According to r2SCAN-D4/SMD//B3LYP-D4, Ge-O bond breaking by H2O2(aq), without O-O scission, in SiGe modeled as a GeH2(SiH3)-OH cluster (3 further explicit waters, etchant at 1 mol/L, associative path) (remark: this method missed its lab check; the change with temperature is unreliable) has a log10 of the Eyring rate per bond in s⁻¹ (80 °C, 1 mol/L of etchant) of 0.7.